Simulation summary

[PBEsol] NaHfS2 in R-3m (remark: without LO-TO splitting): highest Γ-point phonon frequency = 331 cm-1